First-principles data

When monoclinic SbScSnTe4 (space group #8) is calculated with r²SCAN+rVV10, the electron band mass is 0.27 m_0.
When monoclinic Cu2In2S3Se (space group #5) is calculated with DFT-HSE06, the electron band mass is 0.13 m_0.
When rhombohedral Al2B2CaO7 (space group #167) is calculated with BEEF-vdW, the electron band mass is 0.56 m_0.
When tetragonal Cl8F4K3Rb (space group #139) is calculated with DFT (LDA), the electron band mass is 0.58 m_0.
We ran r²SCAN+rVV10 on Sn2PtS6 (space group R-3) and found that its electron band mass is 0.90 m_0.
When monoclinic ordered Hf0.25Zr0.75Se3 (space group #8) is calculated with r²SCAN+rVV10, the electron band mass is 0.42 m_0.
When PbGeN6Br2 (space group Pm) is calculated with DFT-HSE06 (remark: doubtful: it relaxed to a cell whose proportions differ from the given one's by over 8%), the electron band mass is 0.84 m_0.
We ran N12 on PbCd3Se2S2 (space group Cm) and found that its electron band mass is 0.34 m_0.
We ran PBEsol+U on cubic CuF6KNaRb (space group #216) and found that its electron band mass is 2.09 m_0.
We ran DFT-PBEsol on rhombohedral IrRbTe2 (space group #166) and found that its electron band mass is 0.21 m_0.
We ran LMBJ on In2Al3P4As (space group Imm2) (remark: doubtful) and found that its electron band mass is 0.39 m_0.
We ran DFT-PBEsol on tetragonal silver indium disulfide (remark: doubtful: the gap is so narrow that the bands may be inverted) and found that its electron band mass is 0.06 m_0.
We ran DFT-PBEsol on tetragonal B2Ba2N6PbSr3 (space group #107) and found that its electron band mass is 0.91 m_0.
We ran WC on tetragonal CsH8Pd2Rb3 (space group #81) and found that its electron band mass is 1.05 m_0.
When monoclinic Cl2HgI2In2Pb (space group #8) is calculated with DFT-PBEsol, the electron band mass is 0.32 m_0.
When monoclinic BaCa4P4Sr (space group #12) is calculated with LMBJ (remark: doubtful), the electron band mass is 0.82 m_0.
We ran DFT-r2SCAN on AlGaTe5 (space group I-4) and found that its electron band mass is 0.43 m_0.
When tetragonal BiCa2F (space group #129) is calculated with DFT-PBEsol, the electron band mass is 0.82 m_0.
We ran DFT-PBEsol on monoclinic Al3GaIn3N7 (space group #8) and found that its electron band mass is 0.15 m_0.
We ran DFT-r2SCAN on Cu2InAlTe4 (space group I-4) and found that its electron band mass is 0.11 m_0.
We ran HSEsol on a free-standing 2D crystal of monoclinic Br4NbOTl (space group #5) (1 layer thick) and found that its electron band mass is 0.57 m_0.
We ran DFT-PBEsol on monoclinic BaBiLi4Sb (space group #10) (remark: doubtful) and found that its electron band mass is 0.36 m_0.
We ran DFT-PBEsol on orthorhombic GeO2SiSr6 (space group #31) (remark: doubtful: the gap is so narrow that the bands may be inverted) and found that its electron band mass is 0.12 m_0.
When trigonal C6FeN6Sn2 (space group #147) is calculated with DFT (LDA), the electron band mass is 3.04 m_0.
We ran TASK on orthorhombic Ag2HfRb2Te4 (space group #21) and found that its electron band mass is 0.61 m_0.
We ran r²SCAN-L on a free-standing 2D crystal of monoclinic Br6CaSn2 (space group #12) (3 monolayers) and found that its electron band mass is 0.47 m_0.
We ran DFT (LDA) on trigonal BiGaO6Te (space group #149) and found that its electron band mass is 0.48 m_0.
We ran DFT-r2SCAN on tetragonal Al2Se2Te (space group #109) and found that its electron band mass is 0.43 m_0.
When a sheet of CaMgP2Se6 (space group R3) (3 layers) is calculated with vdW-DF-cx, the electron band mass is 0.49 m_0.
When triclinic Br2I2Ra (space group #1) is calculated with DFT-r2SCAN, the electron band mass is 0.75 m_0.
When triclinic HfS12Sn2Ti2Zr (space group #1) is calculated with rev-vdW-DF2, the electron band mass is 0.70 m_0.
When monoclinic As2Cd2GeP2Sn (space group #5) is calculated with DFT-HSE06, the electron band mass is 0.06 m_0.